Relaxed structures from a DFT study of In on Zn's site at the Zn core of the 30° Shockley partial in ZnSe (F-43m)

They can include metastable forms and reference structures, such as a clean host or a free molecule. Learned potentials proposed many of the starting structures, and made any amorphous part.

The defect in the dipole's cell (InSe288Zn287, charge +1), relaxed in r2SCAN:
576
Lattice="21.4935 -19.6491 0.9503 20.2659 19.6491 -1.1305 0 0 16.0278" pbc="T T T"
Se 11.011 9.374 -0.537
Zn 27.235 10.264 -0.523
Se 27.236 12.69 -0.485
Se 15.691 6.113 -0.378
Zn 24.954 6.98 -0.412
Se 17.988 9.385 -0.378
Se 24.937 9.416 -0.43
Zn 13.335 10.177 -0.438
Zn 20.302 10.21 -0.376
Se 13.357 12.655 -0.435
Se 20.314 12.663 -0.355
Zn 15.688 13.457 -0.364
Zn 22.631 13.499 -0.387
Zn 22.723 3.692 -0.267
Se 22.665 6.135 -0.349
Zn 18.001 6.928 -0.345
Se 22.666 15.947 -0.319
Zn 18.075 16.752 -0.271
Se 25.25 -0.416 -0.067
Zn 20.611 0.416 -0.083
Zn 27.495 0.471 -0.091
Zn 13.691 0.393 -0.033
Se 16.161 -3.687 0.146
Se 23.127 -3.66 0.095
Zn 25.443 -2.865 0.123
Zn 18.439 -2.85 0.085
Se 27.87 -6.95 0.25
Se 30.205 -3.63 0.233
Se 13.913 -6.966 0.329
Zn 30.198 -6.134 0.325
Zn 11.541 -2.861 0.288
Zn 9.287 -6.143 0.541
Se 9.272 -3.73 0.614
Zn 32.558 -2.92 0.573
Se 37.23 -3.724 0.659
Zn 4.725 -2.854 0.747
Se 39.686 -0.432 0.805
Se 4.806 -0.404 0.854
Se 32.765 -0.421 0.852
Zn 37.41 0.404 0.855
Zn 9.39 0.277 1.049
Zn 2.542 0.418 0.952
Se 37.577 2.857 1.058
Zn 5.129 3.665 1.193
Zn 33.076 3.791 1.202
Se 33.059 6.207 1.27
Zn 30.742 0.669 1.405
Se 9.819 2.759 1.365
Zn 7.53 6.89 1.4
Se 30.75 3.033 1.451
Se 12.167 6.043 1.536
Zn 28.408 7.035 1.458
Se 28.405 9.455 1.468
Zn 26.084 13.513 1.533
Zn 12.174 3.534 1.59
Se 26.13 6.162 1.588
Zn 14.481 6.882 1.612
Se 14.494 9.36 1.572
Se 21.466 9.396 1.625
Zn 16.814 10.18 1.623
Zn 23.771 10.232 1.58
Se 16.839 12.646 1.639
Se 23.773 12.672 1.607
Se 16.956 2.853 1.725
Se 23.899 2.861 1.746
Zn 19.25 3.673 1.747
Zn 26.16 3.73 1.663
Se 19.187 6.124 1.665
Zn 21.488 6.949 1.653
Zn 19.162 13.472 1.654
Se 19.209 15.931 1.724
Zn 21.539 16.771 1.699
Se 21.789 -0.413 1.937
Se 28.709 -0.409 1.938
Zn 17.144 0.407 1.917
Zn 24.068 0.422 1.92
Se 14.88 -0.423 1.972
Se 24.254 -16.772 2.108
Zn 19.637 -15.971 2.136
Se 19.629 -3.659 2.103
Se 26.643 -3.672 2.148
Zn 14.966 -2.861 2.141
Zn 21.934 -2.855 2.094
Se 19.697 -13.505 2.214
Se 26.666 -13.509 2.225
Zn 22.034 -12.761 2.201
Zn 24.449 -9.388 2.24
Se 17.374 -6.94 2.231
Se 24.364 -6.937 2.199
Zn 19.652 -6.086 2.242
Zn 26.699 -6.142 2.24
Zn 28.969 -2.894 2.194
Zn 15.111 -12.651 2.3
Se 22.107 -10.264 2.32
Se 29.026 -10.265 2.318
Se 15.08 -10.217 2.333
Zn 17.36 -9.368 2.313
Se 31.356 -6.957 2.349
Zn 12.74 -6.13 2.337
Se 12.703 -3.715 2.286
Zn 31.349 -9.449 2.402
Zn 10.451 -9.383 2.481
Se 10.443 -6.964 2.528
Zn 33.694 -6.186 2.513
Se 33.734 -3.703 2.579
Zn 8.132 -2.823 2.628
Se 5.828 -3.709 2.733
Zn 36.089 -2.91 2.666
Se 36.23 -0.44 2.844
Zn 40.857 0.406 2.819
Se 1.376 -0.417 2.946
Zn 6.016 0.363 2.865
Zn 33.989 0.458 2.877
Se 8.226 -0.464 2.979
Zn 36.471 3.707 3.075
Se 6.265 2.838 3.196
Se 34.147 2.886 3.183
Zn 31.904 7.026 3.293
Zn 8.668 3.498 3.383
Se 8.675 6.03 3.406
Se 29.587 6.235 3.448
Zn 29.552 3.828 3.472
Zn 10.993 6.871 3.517
Se 11.007 9.364 3.467
Zn 27.235 10.264 3.485
Se 27.236 12.689 3.522
Se 13.434 2.8 3.633
Se 15.688 6.106 3.625
Zn 24.954 6.98 3.596
Se 17.988 9.382 3.628
Se 24.937 9.416 3.577
Zn 13.331 10.173 3.566
Zn 20.301 10.209 3.63
Se 13.355 12.651 3.57
Zn 15.687 13.456 3.642
Zn 22.631 13.498 3.62
Se 27.334 2.89 3.671
Zn 15.726 3.641 3.702
Zn 22.723 3.692 3.741
Se 22.664 6.135 3.658
Zn 17.998 6.924 3.66
Se 20.314 12.661 3.652
Se 22.666 15.945 3.691
Zn 18.074 16.752 3.735
Se 20.44 2.858 3.764
Se 11.443 -0.51 3.856
Se 18.325 -0.407 3.94
Se 25.251 -0.423 3.94
Zn 20.606 0.415 3.926
Zn 27.494 0.468 3.916
Zn 13.649 0.328 3.98
Se 20.77 -16.783 4.13
Zn 23.111 -15.974 4.118
Se 23.124 -3.678 4.105
Zn 25.435 -2.877 4.133
Zn 18.435 -2.846 4.102
Se 23.184 -13.506 4.204
Zn 18.555 -12.679 4.232
Zn 25.522 -12.697 4.224
Se 20.867 -6.94 4.194
Zn 16.195 -6.113 4.247
Zn 23.184 -6.128 4.201
Se 16.153 -3.681 4.152
Se 30.206 -3.627 4.24
Se 16.242 -13.497 4.285
Se 18.562 -10.224 4.256
Se 25.547 -10.222 4.251
Zn 20.855 -9.38 4.286
Zn 27.884 -9.424 4.308
Se 13.909 -6.96 4.333
Se 27.87 -6.943 4.258
Zn 30.197 -6.13 4.334
Zn 11.559 -2.841 4.328
Zn 13.922 -9.386 4.351
Se 11.617 -10.202 4.468
Zn 9.282 -6.129 4.553
Se 9.271 -3.722 4.611
Zn 32.56 -2.918 4.581
Se 37.229 -3.725 4.666
Zn 4.725 -2.856 4.757
Se 39.685 -0.432 4.81
Se 4.806 -0.407 4.877
Se 32.768 -0.42 4.86
Zn 37.41 0.407 4.861
Zn 2.542 0.415 4.964
Se 37.58 2.859 5.065
Zn 5.117 3.671 5.186
Zn 33.079 3.794 5.21
Se 33.062 6.209 5.277
Zn 30.744 0.67 5.414
Se 9.899 2.766 5.438
Zn 7.522 6.904 5.376
Se 30.752 3.034 5.459
Se 12.186 6.087 5.541
Zn 28.408 7.033 5.466
Se 28.403 9.454 5.476
Zn 26.091 13.518 5.538
Zn 12.207 3.605 5.588
Se 26.13 6.16 5.595
Zn 14.502 6.902 5.617
Se 14.501 9.374 5.578
Se 21.467 9.398 5.632
Zn 16.821 10.187 5.628
Zn 23.773 10.235 5.587
Se 16.841 12.651 5.646
Se 23.778 12.676 5.614
Se 16.95 2.855 5.729
Zn 26.159 3.728 5.67
Se 19.185 6.125 5.672
Zn 21.486 6.95 5.66
Zn 19.164 13.474 5.66
Se 19.208 15.932 5.73
Zn 21.536 16.771 5.705
Zn 10.273 0.278 5.765
Se 23.899 2.859 5.753
Zn 19.246 3.674 5.752
Se 21.788 -0.416 5.942
Se 28.71 -0.408 5.946
Zn 17.144 0.41 5.931
Zn 24.066 0.419 5.925
Se 14.882 -0.426 5.99
Se 24.25 -16.776 6.118
Zn 19.639 -15.957 6.141
Se 19.63 -3.677 6.103
Zn 21.928 -2.862 6.095
Se 19.702 -13.5 6.218
Se 26.662 -13.505 6.228
Zn 22.026 -12.687 6.205
Se 22.053 -10.223 6.233
Zn 24.377 -9.404 6.243
Se 17.382 -6.946 6.234
Se 24.36 -6.944 6.202
Zn 19.68 -6.119 6.199
Zn 26.686 -6.148 6.249
Se 26.643 -3.675 6.156
Zn 14.976 -2.862 6.16
Zn 28.967 -2.894 6.201
Zn 15.115 -12.643 6.301
Se 29.026 -10.258 6.318
Se 15.097 -10.212 6.334
Zn 17.399 -9.385 6.268
Se 12.714 -3.729 6.304
Zn 31.351 -9.451 6.408
Se 31.357 -6.958 6.355
Zn 12.744 -6.145 6.352
Zn 10.45 -9.387 6.489
Se 10.443 -6.969 6.532
Zn 33.694 -6.187 6.52
Se 33.735 -3.704 6.586
Zn 8.163 -2.856 6.647
Se 5.843 -3.699 6.741
Zn 36.089 -2.91 6.673
Zn 40.852 0.41 6.824
Se 8.215 -0.438 6.905
Se 36.232 -0.44 6.851
Zn 5.983 0.438 6.872
Zn 33.99 0.458 6.884
Se 1.368 -0.418 6.953
Zn 36.473 3.711 7.08
Se 6.279 2.881 7.193
Se 34.149 2.886 7.19
Zn 31.904 7.027 7.299
Zn 8.677 3.617 7.37
Se 8.67 6.1 7.4
Zn 29.551 3.829 7.478
Se 29.587 6.235 7.455
Zn 11.006 6.882 7.531
Se 11.013 9.373 7.477
Zn 27.234 10.264 7.491
Se 27.236 12.69 7.529
Se 13.445 2.831 7.638
Se 15.691 6.114 7.636
Zn 24.954 6.979 7.602
Se 17.988 9.385 7.636
Se 24.936 9.415 7.584
Zn 13.336 10.177 7.576
Zn 20.302 10.21 7.638
Se 13.357 12.655 7.578
Zn 22.631 13.499 7.627
Se 27.333 2.889 7.678
Zn 15.745 3.654 7.715
Zn 22.722 3.691 7.747
Se 22.664 6.134 7.665
Zn 18.001 6.928 7.669
Se 20.314 12.663 7.659
Zn 15.689 13.457 7.65
Se 22.666 15.946 7.695
Zn 18.075 16.752 7.742
Se 20.439 2.857 7.769
Se 11.451 -0.463 7.936
Se 18.332 -0.414 7.945
Se 25.248 -0.423 7.946
Zn 20.61 0.414 7.931
Zn 27.491 0.467 7.923
Zn 13.691 0.393 7.981
Se 20.769 -16.781 8.135
Zn 23.108 -15.96 8.122
Se 23.121 -3.68 8.109
Zn 18.444 -2.856 8.098
Zn 25.431 -2.877 8.137
Se 23.179 -13.496 8.197
Zn 18.558 -12.67 8.226
Zn 25.519 -12.695 8.231
Se 25.538 -10.223 8.244
Zn 20.876 -9.396 8.221
Se 20.864 -6.946 8.192
Zn 16.205 -6.124 8.24
Zn 23.176 -6.133 8.194
Se 16.163 -3.69 8.161
Se 30.204 -3.63 8.247
Se 16.243 -13.494 8.289
Se 18.566 -10.22 8.253
Zn 13.933 -9.393 8.348
Zn 27.874 -9.435 8.313
Se 13.916 -6.968 8.344
Se 27.869 -6.951 8.263
Zn 30.194 -6.135 8.339
Zn 11.541 -2.861 8.302
Se 11.622 -10.201 8.475
Zn 9.286 -6.143 8.555
Se 9.271 -3.73 8.628
Zn 32.557 -2.919 8.586
Se 37.23 -3.725 8.673
Zn 4.725 -2.855 8.761
Se 39.686 -0.432 8.818
Se 4.806 -0.405 8.867
Se 32.765 -0.42 8.865
Zn 37.41 0.407 8.868
Zn 2.542 0.417 8.963
Zn 9.39 0.277 9.063
Se 37.579 2.859 9.071
Zn 5.129 3.667 9.205
Zn 33.078 3.793 9.213
Se 33.063 6.208 9.283
Zn 30.741 0.669 9.418
Se 9.819 2.759 9.38
Zn 7.528 6.89 9.412
Se 30.751 3.033 9.465
Se 12.167 6.043 9.55
Zn 28.407 7.035 9.471
Se 28.404 9.455 9.482
Zn 26.084 13.513 9.547
Zn 12.174 3.534 9.604
Se 26.13 6.161 9.602
Zn 14.481 6.883 9.626
Se 14.495 9.36 9.586
Se 21.466 9.396 9.639
Zn 16.815 10.181 9.637
Zn 23.771 10.231 9.594
Se 23.773 12.671 9.621
Se 16.955 2.854 9.738
Zn 26.159 3.729 9.676
Se 19.186 6.124 9.678
Zn 21.488 6.949 9.666
Se 16.839 12.646 9.653
Zn 19.162 13.473 9.668
Se 19.21 15.931 9.737
Zn 21.539 16.771 9.712
Se 23.899 2.859 9.759
Zn 19.249 3.673 9.76
Se 21.788 -0.416 9.95
Zn 17.143 0.408 9.928
Zn 24.066 0.419 9.932
Se 14.88 -0.423 9.986
Se 28.708 -0.41 9.951
Se 24.256 -16.774 10.116
Zn 19.638 -15.958 10.144
Se 19.63 -3.677 10.11
Zn 14.967 -2.862 10.15
Zn 21.928 -2.862 10.095
Se 19.701 -13.5 10.219
Se 26.666 -13.508 10.235
Zn 22.025 -12.687 10.195
Se 22.052 -10.223 10.21
Zn 17.4 -9.386 10.25
Zn 24.376 -9.404 10.233
Se 17.383 -6.947 10.241
Se 24.36 -6.944 10.203
Zn 19.679 -6.119 10.18
Zn 26.685 -6.148 10.249
Se 26.641 -3.676 10.161
Zn 28.965 -2.896 10.206
Zn 15.115 -12.645 10.302
Se 29.028 -10.266 10.327
Se 15.099 -10.214 10.34
Zn 12.741 -6.131 10.345
Se 12.703 -3.715 10.299
Zn 31.349 -9.449 10.414
Se 31.356 -6.957 10.362
Zn 10.45 -9.383 10.491
Se 10.443 -6.964 10.542
Zn 33.693 -6.186 10.526
Se 33.734 -3.703 10.592
Zn 8.132 -2.823 10.642
Se 5.828 -3.709 10.748
Zn 36.089 -2.91 10.679
Zn 40.857 0.406 10.83
Se 36.23 -0.44 10.856
Zn 6.016 0.363 10.878
Zn 33.988 0.458 10.89
Se 8.226 -0.464 10.993
Se 1.376 -0.417 10.959
Zn 36.471 3.706 11.084
Se 6.265 2.839 11.209
Se 34.146 2.885 11.196
Zn 31.904 7.026 11.302
Zn 8.668 3.498 11.397
Se 8.675 6.03 11.419
Zn 29.552 3.828 11.484
Se 29.587 6.234 11.461
Zn 10.993 6.871 11.53
Se 11.007 9.364 11.481
Zn 27.235 10.264 11.498
Se 27.236 12.689 11.536
Se 13.434 2.8 11.647
Se 15.688 6.106 11.64
Zn 24.954 6.98 11.609
Se 17.988 9.382 11.643
Se 24.937 9.416 11.591
Zn 13.331 10.173 11.58
Zn 20.301 10.209 11.645
Se 13.355 12.652 11.584
Zn 22.631 13.498 11.634
Se 27.333 2.89 11.685
Zn 15.726 3.641 11.716
Se 22.664 6.135 11.672
Zn 17.998 6.924 11.674
Se 20.314 12.662 11.666
Zn 15.687 13.456 11.656
Se 22.666 15.946 11.705
Zn 18.074 16.752 11.748
Se 20.44 2.858 11.777
Zn 22.723 3.692 11.754
Se 11.443 -0.51 11.87
Zn 20.606 0.415 11.935
Zn 27.494 0.468 11.928
Se 18.325 -0.407 11.95
Se 25.25 -0.423 11.953
Zn 13.649 0.328 11.992
Se 20.769 -16.784 12.139
Zn 23.111 -15.974 12.12
Se 23.123 -3.679 12.114
Zn 25.435 -2.877 12.142
Zn 18.434 -2.847 12.093
Se 23.184 -13.505 12.188
Zn 18.555 -12.68 12.22
Zn 25.523 -12.697 12.232
Se 25.547 -10.222 12.235
Zn 20.854 -9.382 12.158
Se 20.866 -6.941 12.191
Zn 16.195 -6.114 12.233
Zn 23.184 -6.128 12.189
Se 16.153 -3.681 12.163
Se 16.242 -13.497 12.294
Se 18.562 -10.225 12.252
Zn 13.922 -9.387 12.342
Zn 27.884 -9.424 12.311
Se 13.909 -6.961 12.345
Se 27.869 -6.943 12.267
Zn 30.197 -6.131 12.346
Se 30.206 -3.628 12.253
Zn 11.559 -2.841 12.34
Se 11.617 -10.202 12.478
Zn 9.282 -6.129 12.565
Se 9.271 -3.722 12.625
Zn 32.559 -2.919 12.594
Se 37.229 -3.725 12.679
Zn 4.724 -2.856 12.771
Se 39.685 -0.432 12.823
Se 4.805 -0.405 12.89
Se 32.767 -0.421 12.873
Zn 37.409 0.404 12.873
Zn 2.541 0.416 12.976
Se 37.577 2.856 13.077
Zn 5.117 3.669 13.198
Zn 33.077 3.792 13.221
Se 33.059 6.208 13.29
Zn 30.744 0.67 13.427
Zn 7.524 6.904 13.388
Se 9.899 2.767 13.452
Se 30.751 3.034 13.473
Zn 28.408 7.034 13.478
Se 28.404 9.454 13.489
Zn 12.207 3.605 13.602
Se 12.186 6.087 13.555
Se 26.13 6.161 13.609
Zn 14.502 6.901 13.631
Se 14.501 9.374 13.593
Se 21.467 9.398 13.646
Zn 16.82 10.187 13.643
Zn 23.773 10.235 13.601
Se 23.778 12.677 13.628
Zn 26.091 13.518 13.552
Se 16.951 2.854 13.743
Zn 26.16 3.729 13.683
Se 19.185 6.125 13.685
Zn 21.487 6.95 13.673
Se 16.84 12.651 13.66
Zn 19.164 13.474 13.674
Se 19.208 15.932 13.744
Zn 21.536 16.772 13.719
Zn 10.273 0.278 13.779
Se 23.899 2.861 13.766
Zn 19.246 3.673 13.766
Zn 17.144 0.41 13.942
Zn 24.067 0.422 13.937
Se 14.882 -0.426 14.003
Se 21.789 -0.413 13.955
Se 28.71 -0.408 13.959
Se 24.248 -16.772 14.126
Zn 19.638 -15.972 14.15
Se 22.109 -10.262 14.123
Zn 19.65 -6.088 14.135
Se 19.627 -3.658 14.111
Zn 21.933 -2.856 14.097
Se 19.698 -13.506 14.221
Se 26.663 -13.505 14.238
Zn 22.035 -12.761 14.197
Zn 17.359 -9.37 14.206
Zn 24.451 -9.389 14.238
Se 17.374 -6.941 14.245
Se 24.365 -6.938 14.207
Se 26.644 -3.672 14.169
Zn 14.975 -2.861 14.168
Zn 28.97 -2.893 14.214
Zn 15.11 -12.65 14.303
Se 29.024 -10.257 14.327
Se 15.08 -10.216 14.341
Zn 26.699 -6.143 14.259
Se 12.714 -3.729 14.317
Zn 31.351 -9.451 14.42
Se 31.357 -6.958 14.368
Zn 12.743 -6.145 14.36
Zn 10.451 -9.387 14.499
Se 10.443 -6.969 14.545
Zn 33.694 -6.187 14.533
Se 33.734 -3.704 14.6
Zn 8.163 -2.856 14.66
Zn 36.089 -2.91 14.687
Se 5.843 -3.698 14.755
Zn 40.851 0.406 14.838
Se 8.214 -0.437 14.919
Se 36.232 -0.44 14.865
Zn 5.982 0.438 14.886
Zn 33.988 0.454 14.898
Se 1.369 -0.416 14.967
Zn 36.467 3.695 15.093
Se 6.277 2.882 15.207
Se 34.143 2.882 15.204
Zn 31.903 7.026 15.312
Zn 8.677 3.618 15.384
Se 8.669 6.101 15.414
Zn 29.552 3.83 15.492
Se 29.587 6.236 15.469
Zn 11.006 6.882 15.545
Se 13.445 2.831 15.652
Se 27.334 2.892 15.692
Zn 15.746 3.653 15.729
Se 20.439 2.858 15.783
Se 11.451 -0.463 15.95
Se 18.332 -0.411 15.959
Se 20.768 -16.782 16.149
Zn 23.111 -15.975 16.136
Se 23.184 -13.5 16.211
Zn 18.547 -12.748 16.238
Zn 25.531 -12.704 16.245
In 20.883 -9.401 16.235
Se 20.862 -6.812 16.207
Zn 23.246 -6.097 16.209
Se 16.225 -13.506 16.303
Se 18.439 -10.262 16.268
Se 25.545 -10.226 16.258
Zn 27.89 -9.433 16.327
Zn 16.195 -6.116 16.254
Zn 13.925 -9.389 16.362
Se 11.619 -10.201 16.488
